Calculated properties

compound & space group & theory & surface energy [J/m²] \\
\hline
orthorhombic CaScO$_4$B(110) slab & Pnma, orthorhombic & DFT-r2SCAN & 0.89 \\